Compound  Case  Method  Remark  C11 [GPa]  C12 [GPa]  C13 [GPa]  C33 [GPa]  C44 [GPa]
wurtzite AlN with Sc on 33.3% of the cation sites  (0001) film at +1% biaxial strain, one quasi-random Al32Sc16N48 cell, single domain  r2SCAN+rVV10  not checked against measurements  305  146  133  185  111